Crystal	Space group	Case	Theory	Surface energy per unit area [J/m^2]
KCNS	Pbcm	(010) surface, 6.6 Å film	GGA-PBEsol	0.2